Computed values

r2SCAN+rVV10 gives the reaction AcOH → OAc* + H* (by O-H scission, opening one of the surface's Si-O bonds; AcOH = acetic acid) on methylated amorphous SiO2 (a model of SiOCH), with 2.8 Si-CH3 and 1.4 OH per nm² (1.45 nm² cell) (remark: this method missed its lab check on barriers; one patch of a glass that a learned potential made; the slab may have a lower form) an E_TS − E(separated reactants) of 0.70 eV.